We ran HSE06+D3(BJ) on a two-dimensional (2D) nanosheet of NbMoS$_3$Se in Pm, monoclinic (4 layers) and found that its calculated energy band gap is 0.00 eV. We ran DFT-HSE06 on Se substituting for S (site 1 of 3) in Cu3PS4 in Pmn21 (1 in 16) and found that its calculated largest energy gap near the Fermi level is 2.149 eV and its calculated HOMO-LUMO energy gap ΔE$_{HL}$ is 2.149 eV. When a neutral Ra self-interstitial (Ra$_{\mathrm{i}}$) in RaMnTeO$_6$ in P312, trigonal (27-atom cell) is calculated with HLE16, the M$_{tot}$ per cell is 10.93 Bohr magnetons and the highest spin moment of any atom is 3.712 Bohr magnetons. When a neutral F interstitial in FrPbCO3F in P-6m2 (28-atom cell) is calculated with r2SCAN+rVV10, the calculated largest energy gap near the Fermi level is 3.984 eV and the calculated HOMO-LUMO energy gap ΔE$_{HL}$ is 0.000 eV. We ran DFT-PBEsol on the (110) face of thortveitite-type Co$_2$As$_2$O$_7$ (5.0 Å film) and found that its highest spin moment of any atom is 2.430 Bohr magnetons. When Ga substituting for Sn (Ga$_{\mathrm{Sn}}$) in SnH$_2$F$_2$ in P2$_1$, monoclinic (1 in 6) is calculated with DFT-PBEsol, the M$_{tot}$ per cell is 1 Bohr magnetons. We ran DFT-r2SCAN on a neutral In vacancy (site 6 of 6) in In9Ga2Sn in Pmmm (24-atom cell) and found that its mean radial displacement of the defect's first coordination shell (positive outward) is -0.121 angstrom and its maximum change in position of a host atom is 0.653 angstrom. We ran DFT-PBEsol on the (001) face of TiV in P4/nmm, tetragonal (12.9 Å film) and found that its surface energy per unit area is 1.60 J/m^2. When a neutral missing Sc atom (V$_{\mathrm{Sc}}$) (site 2 of 2) in Sc$_2$GeSe$_4$ in R3m, rhombohedral (28-atom cell, from the pure elements) is calculated with DFT (LDA) (remark: doubtful: it includes the strain energy of another functional's geometry), the defect formation energy is 4.33 eV. We ran DFT-PBEsol on Cl substituting for F (site 3 of 3) in Cs3CuF6 in P-1 (1 in 18) and found that its unit-cell edge length a is 6.635 angstrom, its b-axis length is 6.878 angstrom, its c lattice constant is 6.497 angstrom, its average distance from the impurity site to its closest neighbour is 2.303 angstrom and its relative change in volume per atom is 3.828 %. When Ba3In2BiSb3 in Cm is calculated with DFT-r2SCAN, the average volume per atom is 37.6 Å^3/atom. We ran BEEF-vdW on Se substituting for O (Se$_{\mathrm{O}}$) in antiperovskite Ba$_3$SnO in Pm$\bar{3}$m, cubic (1 in 8) and found that its substitution energy E$_{sub}$ is 2.99 eV. We ran DFT-HSE06 on a two-dimensional (2D) nanosheet of HgI$_2$ and found that its VBM depth below vacuum is 7.08 eV. We ran r2SCAN+SOC on As substituting for N (site 5 of 7) in Ti7VCN7 in R3m (14.3% As) and found that its density of states within about 0.4 eV of the Fermi energy is 0.487 states/eV per atom. When TaCo$_8$ in I4/mmm, tetragonal is calculated with DFT-r2SCAN, the average volume per atom is 11.4 Å^3/atom. We ran TM on Al substituting for Mo (Al$_{\mathrm{Mo}}$) in Cr3Si-type Mo$_3$Sn (1 in 24) and found that its density of states within about 0.4 eV of the Fermi energy is 0.577 states/eV per atom.